Eu2GdTaO6 (P21/c); GGA-PBE; largest atomic magnetic moment: 6.69 μB; magnetic polarization J: 0.57 T; energetic preference for ferromagnetism over the lowest-lying alternative ordering: -18 meV per magnetic atom
Ba2CdO2S (No. 186); r²SCAN; formation energy: -2.15 eV per atom
Bi4MnTe4 (No. 166); r²SCAN+rVV10; mass density: 7.81 g/cc; energy relative to competing phases: 24 meV per atom; cohesion energy: 2.89 eV per atom; electronic density of states at the Fermi level N(E_F): 0.01 per eV per atom
Cs3CuCoO5 (No. 4); the learned potential PET-OMATPES, at its own relaxed structure and not DFT's; V_0 (MLIP-relaxed structure): 21.49 Å^3/atom; ML-potential energy of formation for structures optimised with the same potential: -1.253 eV per atom; ΔE_MLIP vs. competing phases (all phases MLIP-relaxed): 45 meV per atom
S (No. 148); r²SCAN+rVV10; total magnetic moment per atom: 0.00 μB/atom
Fe2IrO6 (No. 136); r²SCAN (remark: the magnetic order is undecided); largest atomic magnetic moment: 3.46 μB; magnetic polarization J: 0.00 T; abs(P(E_F)): 0.0 %; energetic preference for ferromagnetism over the lowest-lying alternative ordering: -2 meV per magnetic atom
Li4NiFe3O8 (C2); r²SCAN; formation energy: -1.80 eV per atom
CrCoAs (No. 129); GGA-PBE; largest atomic magnetic moment: 2.59 μB; magnetic polarization J: 0.00 T; abs(P(E_F)): 0.0 %; energetic preference for ferromagnetism over the lowest-lying alternative ordering: -76 meV per magnetic atom
K2CrCl4 (No. 139); r²SCAN; formation energy: -1.90 eV per atom [experimental value: K2CrCl4 (phase not stated): formation enthalpy -303.6 kcal/mol]
SrNiH3 (No. 221); r²SCAN; formation energy: -0.46 eV per atom
NiAuF4 (No. 2); r²SCAN+U; formation energy: -1.60 eV per atom
Ti3Ni (No. 223), no spin; r²SCAN; mass density: 5.65 g/cc; cohesion energy: 4.85 eV per atom; electronic density of states at the Fermi level N(E_F): 1.36 per eV per atom
LaSeBr (No. 61); r²SCAN+rVV10; total magnetic moment per atom: 0.00 μB/atom
LiOsO4 (C2/m); r²SCAN; mass density: 6.70 g/cc; energy relative to competing phases: 61 meV per atom; cohesion energy: 4.83 eV per atom
stannite-type Cu2ZnSiS4; HSE; formation energy: -0.70 eV per atom
LiV2F7 (No. 20); r²SCAN+rVV10; largest atomic magnetic moment: 1.57 μB; magnetic polarization J: 0.43 T
Ni5O8 (R-3m); r²SCAN; volume per atom: 9.7 Å^3/atom
TiVF6 (Fm-3m); r²SCAN; formation energy: -3.51 eV per atom
AsP (Cmc21); r²SCAN+rVV10; total magnetic moment per atom: 0.00 μB/atom
LiMgSb (No. 186); r²SCANh; total magnetic moment per atom: 0.00 μB/atom
LiBe2AlO4 (No. 82); HSE; calculated energy band gap: 7.77 eV
Cs4Au3I13 (No. 204); r²SCAN+rVV10; volume per atom: 43.3 Å^3/atom
cubic Cs3Sb; r²SCAN+rVV10; modulus of rigidity (G): 6 GPa; Young's modulus: 15 GPa
MgCoBeH5 (No. 129), no spin; r²SCAN; formation energy: -0.08 eV per atom